First-principles data

[LAK on r2SCAN geometries] reduced-density amorphous InGaZnO4 (ρ = 5.24 g cm⁻³), In atom (bonded to 6 O; 2.82 Å from the defect) at interstitial H (charge -1; as a hydroxyl; nearest metals Ga at 2.5 Å, In at 2.6 Å, In at 2.8 Å, In at 2.8 Å and In at 3.1 Å) (remark: such values missed their lab check, which had only other elements; a learned potential made the glass; metals trap two of the electrons, and in HSE06 such forms are almost never as stable as charge +1; the sign means little, as η is near 1): C_Q (e²qQ/h) of ¹¹⁵In = -248 MHz